First-principles data

amorphous InGaZnO4 (cooled at 3 K/ps), Zn atom (neighbours O at 1.94, 1.96, 2.11, 2.18 and 2.39 Å; nearest metal Ga at 2.87 Å; 2.77 Å from the defect) at interstitial H (charge 0; as H on metal; nearest metals Zn at 1.8 Å, Zn at 1.9 Å, Ga at 2.5 Å, Zn at 2.8 Å and Ga at 3.2 Å) | HSE06 on r2SCAN geometries (remark: a learned potential made the glass; the structure isn't a minimum in HSE06; this form is never the stable one in HSE06) | net s spin on the atom (in its PAW sphere) -0.002 electrons | net p spin on the atom (in its PAW sphere) -0.002 electrons | net d spin on the atom (in its PAW sphere) 0.000 electrons